DFT results

According to Boltzmann equation in the hybrid HSE06, pyrochlore neodymium zirconate has a mean width of the phonons, as a share of their frequency, in HSE06 at 300 K of 10.8 %.

At the r²SCAN level, MgCd2ZnTe4 [No. 82] shows a density of 5.16 g/cm³, an energy above competing phases of 7 meV/atom and a cohesive energy of 2.48 eV/atom.

At the r²SCAN+rVV10 level, AgIn3P2Se2 [P-4m2] shows a calculated band gap of 0.44 eV.

According to r²SCAN+rVV10, MoAlSi [No. 107] has a ratio of the second-greatest to the greatest of the three principal plasma energies of 1, a share of sunlight that a flat surface absorbs of 54 %, a transmittance of daylight through a film 10 nm thick of 41 %, a plasmonic quality −ε1/ε2 at 633 nm of 0.00, a reflectance at 633 nm of 37 % and a contrast of the reflectance between polarisations at 633 nm of 11 points.